formula	method	common logarithm of the rate constant of the forward reaction in s⁻¹ per site, at 200 °C and unit coverages	common logarithm of the rate constant of the forward reaction in s⁻¹ per site, at 300 °C and unit coverages	common logarithm of the rate constant of the forward reaction in s⁻¹ per site, at 400 °C and unit coverages	common logarithm of the rate constant of the back reaction in s⁻¹ per site, at 300 °C and unit coverages
CH3C(CH)CHC(CH2)CH3* + O* → CH3C(C)CHC(CH2)CH3* + OH* step on the (0001) surface of Ru	harmonic transition-state theory on RPBE//rev-vdW-DF2	-0.4	2.0	3.7	3.8